First-principles data

rev-vdW-DF2 predicts that AbC CbA-stacked bilayer ZrSe₂ with antiparallel layer orientation (atomic planes listed from the bottom, A/B/C for anions and a/b/c for cations) (remark: not checked against measurements; sensitive to the choice of valence shells) has a stacking energy with respect to AbC AcB of 68.88 meV per unit cell and a spacing of the atomic planes bounding the van der Waals gap of 3.564 angstrom.
r2SCAN+rVV10 gives AbC CbA-stacked bilayer SnS₂ with antiparallel layer orientation (biaxial strain of +2%, stacking sequence read from the bottom up, capital letters denote anions) (remark: not checked against measurements) a stacking energy with respect to AbC AcB of 80.97 meV per unit cell and a spacing of the atomic planes bounding the van der Waals gap of 3.811 angstrom.
rev-vdW-DF2 gives an antiparallel bilayer of HfS2 midway between AbC AcB and AbC BaC stacking (at +2% biaxial strain, sites lettered from the bottom, anions in capitals) (remark: not checked against measurements; sensitive to the choice of valence shells) a stacking energy with respect to AbC AcB of 12.27 meV per unit cell and a spacing of the atomic planes bounding the van der Waals gap of 3.112 angstrom.
r2SCAN+rVV10 predicts that an antiparallel bilayer of PtSe2 with its upper layer shifted 5/12 of the cell's long diagonal from AbC CbA stacking (sites lettered from the bottom, anions in capitals, AbC AcB is at 1/3) (remark: not checked against measurements) has a stacking energy with respect to AbC AcB of 14.57 meV per unit cell, a spacing of the atomic planes bounding the van der Waals gap of 3.062 angstrom and an electrostatic potential difference (vacuum above minus vacuum below) of 51.2 mV.
HSE06-D3(BJ) on r2SCAN+rVV10 geometries gives an antiparallel PtS₂ homobilayer with an interlayer registry midway between AbC AcB and AbC BaC (atomic planes listed from the bottom, A/B/C for anions and a/b/c for cations) (remark: not checked against measurements; sensitive to the layer spacing, which this method didn't relax) a stacking energy with respect to AbC AcB of 36.15 meV per unit cell.
r2SCAN+rVV10 gives an antiparallel bilayer of HfSe2 on ZrSe2 midway between AbC AcB and AbC BaC stacking (sites labeled bottom to top, uppercase for anions and lowercase for cations, strained to the same lattice parameter) (remark: not checked against measurements) a stacking energy with respect to AbC AcB of 14.12 meV per unit cell, a spacing of the atomic planes bounding the van der Waals gap of 3.268 angstrom and an electrostatic potential difference (vacuum above minus vacuum below) of 28.5 mV.
rev-vdW-DF2 gives an antiparallel bilayer of SnS2 on ZrS2 midway between AbC AcB and AbC BaC stacking (sites labeled bottom to top, uppercase for anions and lowercase for cations, strained to the same lattice parameter) (remark: not checked against measurements; sensitive to the choice of valence shells) a stacking energy with respect to AbC AcB of 21.24 meV per unit cell and a spacing of the atomic planes bounding the van der Waals gap of 3.070 angstrom.
optB86b-vdW predicts that an antiparallel bilayer of HfS2 on ZrS2 midway between AbC AcB and AbC BaC stacking (sites labeled bottom to top, uppercase for anions and lowercase for cations, strained to the same lattice parameter) (remark: not checked against measurements; sensitive to the choice of valence shells) has a stacking energy with respect to AbC AcB of 12.86 meV per unit cell and a spacing of the atomic planes bounding the van der Waals gap of 3.093 angstrom.
r2SCAN+rVV10 gives an antiparallel bilayer of SnSe2 on HfSe2 with its upper layer shifted 1/6 of the cell's long diagonal from AbC CbA stacking (sites lettered from the bottom, anions in capitals, strained to a common lattice, AbC AcB is at 1/3) (remark: not checked against measurements) a stacking energy with respect to AbC AcB of 47.75 meV per unit cell, a spacing of the atomic planes bounding the van der Waals gap of 3.517 angstrom and an electrostatic potential difference (vacuum above minus vacuum below) of 42.0 mV.
optB86b-vdW gives an antiparallel bilayer of SnSe2 midway between AbC AcB and AbC BaC stacking (sites lettered from the bottom, anions in capitals) (remark: not checked against measurements; sensitive to the choice of valence shells) a stacking energy with respect to AbC AcB of 25.27 meV per unit cell and a spacing of the atomic planes bounding the van der Waals gap of 3.073 angstrom.
DFT (LDA) predicts that an antiparallel bilayer of SnS2 on HfS2 midway between AbC AcB and AbC BaC stacking (sites labeled bottom to top, uppercase for anions and lowercase for cations, strained to the same lattice parameter) (remark: not checked against measurements) has a stacking energy with respect to AbC AcB of 22.63 meV per unit cell, a spacing of the atomic planes bounding the van der Waals gap of 2.968 angstrom and an electrostatic potential difference (vacuum above minus vacuum below) of 9.5 mV.
rev-vdW-DF2 predicts that an antiparallel bilayer of HfSe2 in AbC CbA stacking (at -4% biaxial strain, sites lettered from the bottom, anions in capitals) (remark: not checked against measurements; rough, as the gap is nearly or fully closed; sensitive to the choice of valence shells) has a stacking energy with respect to AbC AcB of 64.08 meV per unit cell and a spacing of the atomic planes bounding the van der Waals gap of 3.571 angstrom.